r2SCAN-D4//ωB97X-D3(BJ) run on the gas-phase ion-pair formation e⁻ + MoOCl(OtBu) → MoO(OtBu)⁺ + Cl⁻ + e⁻ (remark: not checked against measurements) finished: thermodynamic threshold (T = 0 K) = 8.30 eV
ωB97M-V/SMD//B3LYP-D4 run on the aqueous cleavage of the Si-O bond of Si(OH)3-OSi(OH)F2 (a cluster model of SiO2) by HF with H3O⁺, 3 further explicit waters, etchant at 1 mol/L, its parts already together, associative path (remark: this method missed its lab check) finished: relative Gibbs energy of the pre-reactive complex (25 °C, separated reactants as zero) = 24.2 kJ mol⁻¹, Gibbs free energy of the first transition state (Si-F bond formation and 2 H transfers) relative to the separated reactants at 25 °C = 58.8 kJ mol⁻¹, free-energy difference at 25 °C (first intermediate, an adduct, minus separated reactants) = 10.1 kJ mol⁻¹, relative free energy at 25 °C of the adduct formed as the second intermediate, with the sum of the isolated reactants set to zero = 25.6 kJ mol⁻¹, relative Gibbs energy of TS3 (Si-O scission and H transfer, 25 °C, separated reactants = 0) = 32.3 kJ mol⁻¹, ΔG(separated reactants → product complex) at 25 °C = 5.0 kJ mol⁻¹
r²SCAN run on monoclinic HfO₂, substitutional Zr on the Hf site (Zr_Hf), charge 0 (remark: such values missed their lab check) finished: initial-state ΔBE(O 1s) vs. defect-free crystal (single atom at r = 2.0 Å from defect center) = 0.04 eV, initial-state ΔBE(O 1s) vs. defect-free crystal (single atom at r = 2.1 Å from defect center) = 0.04 eV, mean initial-state O 1s binding energy shift of 3 atoms at 2.2 Å from the defect centre, relative to the pristine crystal = 0.02 eV, mean initial-state O 1s binding energy shift of 2 atoms at 2.3 Å from the defect centre, relative to the pristine crystal = 0.01 eV, initial-state ΔBE(O 1s) vs. defect-free crystal (single atom at r = 3.6 Å from defect center) = 0.00 eV, mean initial-state O 1s binding energy shift of 2 atoms at 5.4 Å from the defect centre, relative to the pristine crystal = 0.01 eV
GGA-PBEsol run on Cu (Fm-3m), (430) surface, unreconstructed, vicinal to (110) (remark: not checked against measurements) finished: WF = 4.46 eV; vs experiment: Cu (Fm-3m): work function = 4.48 eV (clean surface)
ωB97M-V/C-PCM//B3LYP-D4 run on Si-N cleavage reaction in the SiN_x wet etch by aqueous H₃PO₄ (model cluster Si(OH)₃-N(SiH₃)₂), 3 further explicit waters, etchant at 1 mol/L, associative path (remark: this method missed its lab check; the change with temperature is unreliable; ωB97M-V's Si-N barriers are far below those from measured etch rates) finished: per-bond log10 TST rate (rate in s⁻¹) for 1 M etchant at T = 80 °C = 0.5, per-bond log10 TST rate (rate in s⁻¹) for 1 M etchant at T = 160 °C = 0.6
r2SCAN + SOC + Boltzmann transport with a constant mean free path run on Zr5Sb3As (P63/mcm), r2SCAN structure (remark: the same calculation in r2SCAN missed its lab check; a component's sign depends on the scattering that is assumed) finished: initial slope dρ_H/dB of the ordinary Hall resistivity for B ∥ a at 295 K (negative if electron-like) = -5.27 ×10⁻¹⁰ m³/C, ordinary Hall resistivity per unit field ρH/B at 295 K for weak B along c (negative for electron-like conduction) = -1.15 ×10⁻¹⁰ m³/C, low-field ordinary Hall constant at 295 K, averaged over field directions (positive if hole-like) = -3.90 ×10⁻¹⁰ m³/C
r2SCAN+rVV10 run on MoF₆ on bare TiO₂ anatase (101), coverage 0.86 per nm², intact (remark: at best metastable, as a reacted form is lower in r2SCAN+rVV10) finished: d_min(Mo_ads-O_surf) = 2.07 angstrom, d_min(F_ads-Ti_surf) = 2.06 angstrom, largest change in Mo-F bond length on adsorption = 0.181 angstrom
GGA-PBEsol run on anatase TiO₂ supercell of 8 formula units with 1 Ti replaced by Ba and 1 O vacancy, lowest arrangement found, stress-free, space group P1, the ideal anatase cell's axes a ≤ b (remark: the same calculation in PBEsol on the r2SCAN+rVV10 structure missed its lab check; the anatase cell is probably only metastable; the anatase cell is partly reconstructed; functionals give different space groups) finished: ε∞ along a = 6.12, ε∞ along b = 5.19, high-frequency dielectric constant along c = 5.35